Simulation summary

## Pb migration along the Si⁰-Si¹⁺-O path at the Si(110)/SiO<sub>2</sub> interface (model C, entry 45: Si-Si bond length 2.39 Å, Si-O-Si bond angle 141°) under a strain of +5.0%
PET-MAD (a learned potential) results
energy of formation relative to the atom in the silicon crystal: 1.97 eV
final-state energy relative to the initial state of the hop: -1.53 eV

## Cu Σ7(123) GB + S_i (site 1, 2× cell)
r2SCAN (CP2K, on a learned potential's structure) results
specific resistance γ<sub>R</sub>: 0.4512 fΩ m²